At the DFT (r2SCAN) level, LiAc$_{2}$PtO$_{6}$ (P2$_{1}$/c) shows an average Bader charge of Li of 0.90 e, an average Bader charge of Pt of 1.71 e, an average Bader charge of Ac of 2.30 e and an average Bader charge of O of -1.20 e.

According to r²SCAN+rVV10, the 151Eu Mössbauer spectrum of PbEuI4 (C2/m) has a Eu Mössbauer shift δ (w.r.t. EuF$_{3}$) of -13.2 mm/s, an electric quadrupole interaction parameter eQV_zz for europium of 1.35 mm/s, an EFG V$_{zz}$ (Eu) of 1.08 ×10²¹ V/m² and an EFG asymmetry parameter η at the Eu site of 0.13.